{"formula": "AuLaO₃", "sg": "No. 40", "xc": "DFT-HSE06", "calculated Eg [eV]": 3.48}
{"formula": "FeMg₂PN₄", "sg": "No. 42", "xc": "DFT-r2SCAN", "largest single-site spin moment (m_max) [μ_B]": 3.834}
{"formula": "Ta₂Si₂CGe₃", "sg": "No. 35", "xc": "DFT-PBEsol", "electronic density of states near the Fermi level (within about 0.2 eV) [states/eV per atom]": 0.594}
{"formula": "Ga₂MoTi₃", "sg": "No. 65", "xc": "DFT-r2SCAN", "average volume per atom [A^3/atom]": 15.6}
{"formula": "Cu₂AgMn", "sg": "No. 166", "case": "at 10 GPa", "xc": "DFT-r2SCAN", "electronic density of states near the Fermi level (within about 0.4 eV) [states/eV per atom]": 0.318, "largest single-site spin moment (m_max) [μ_B]": 3.997}
{"formula": "TiVHf₂O₈", "sg": "No. 21", "xc": "DFT-r2SCAN", "formation energy per atom [eV atom⁻¹]": -3.39}
{"formula": "LiRb₂AsF₆", "sg": "No. 225", "case": "-1.2% uniaxial strain along [001]", "xc": "DFT-HSE06", "density [g cm⁻³]": 4.066, "average nearest-neighbor distance [Å]": 2.248, "smallest first-neighbour distance of arsenic [Å]": 2.061, "maximum distance from As to its first-shell neighbors [Å]": 2.061, "mean transverse normal strain [%]": 0.531}
{"formula": "TiAg₂S₂Te", "sg": "No. 36", "xc": "MACE-MPA-0 (machine-learned potential)", "minimum optical phonon frequency ω_min at the Γ point (imaginary modes negative) [cm-1]": 31.08}
{"formula": "NbW₂S₅Te", "sg": "No. 156", "xc": "rVV10", "B0 [GPa]": 56}
{"formula": "α-krypton(II) fluoride", "case": "at 4 GPa", "xc": "DFT (LDA)", "average volume per atom [A^3/atom]": 14.2}
{"formula": "CdCrO₆I", "sg": "No. 163", "case": "spins alternating (0001) planes", "xc": "DFT-PBEsol", "calculated Eg [eV]": 0.00}
{"formula": "HgZn₃MnZr", "sg": "No. 160", "case": "+2.4% uniaxial strain along [0001]", "xc": "WC", "total magnetic moment per atom [μB/atom]": 0.21}
{"formula": "U3O8", "sg": "P-62m", "xc": "MACE-MPA-0 (machine-learned potential)", "energy difference ΔE with respect to the Cmmm phase [meV/atom]": -0.47}
{"formula": "MgBa₄O₅", "sg": "No. 87", "xc": "DFT-r2SCAN", "remark": "doubtful", "directional harmonic mean hole mass ⟨1/mh*⟩⁻¹ [m_e]": 1.011}
{"formula": "ZnZr₃P", "sg": "No. 63", "xc": "DFT-r2SCAN", "remark": "doubtful: it relaxed to a cell whose proportions differ from the given one's by over 8%", "minimum optical phonon frequency ω_min at the Γ point (imaginary modes negative) [cm-1]": 68.46}
{"formula": "Zr₂HfSe₆", "sg": "No. 163", "case": "+2% biaxial strain in the (0001) plane, other dimensions held", "xc": "HSE12s", "calculated Eg [eV]": 1.14}